We ran r²SCAN+rVV10 on the (001) BiPt2KFr3Sb3 surface in P2_1/m and found that its E_vac − E_VBM is 2.34 eV. We ran r²SCAN+rVV10 on the (100) Hg2PoTe surface in Pbam and found that its E_vac − E_VBM is 4.69 eV. When the (110) zinc-blende lithium bromide surface is calculated with r²SCAN, the E_vac − E_VBM is 7.50 eV. We ran r²SCAN on the (102) ZnCdNa2Br4 surface in I-42m and found that its E_vac − E_VBM is 5.80 eV. When a (110) slab of nickel fluoride (NiF2) in Pbcn is calculated with r²SCAN+rVV10, the E_vac − E_VBM is 7.19 eV. When the (010) lanthanum ferrite perovskite surface in Pnma is calculated with r²SCAN, the E_vac − E_VBM is 5.20 eV. We ran r²SCAN+rVV10 on the (100) Al2MgSe4 surface in P-42m and found that its E_vac − E_VBM is 5.92 eV. We ran r²SCAN+rVV10 on the (111) LaSbS surface in P2_1/m and found that its E_vac − E_VBM is 3.49 eV.